Simulation summary

[AM05] WNi2 (10-10) surface [P6/mmm, hexagonal], 10.5 Å slab: electronic density of states near the Fermi level (within about 0.2 eV) = 0.940 states/eV per atom
[PBEsol] Zr2TaGe6 (001) surface [C222, orthorhombic], 20.8 Å slab: γ_surf = 1.68 J m-2